| Formula | Case | Method | Remark | ⁷¹Ga quadrupole coupling C_Q (eQV_zz/h) [MHz] |
|---|---|---|---|---|
| InGaZnO4 in the amorphous state | Ga atom (bonded to 5 O; to 4 O without the defect; 2.59 Å from the defect) at an O vacancy holding one H (charge -1; as H on metal; the missing O was bonded to 1 In, 1 Ga and 1 Zn; nearest metals In at 1.5 Å, Ga at 1.6 Å, Ga at 2.6 Å, Ga at 3.5 Å and Ga at 3.6 Å) | LAK on r2SCAN geometries | such values missed their lab check; a learned potential made the glass; the structure isn't a minimum in HSE06; metals trap two of the electrons, and in HSE06 such forms are almost never as stable as charge +1 | 30.5 |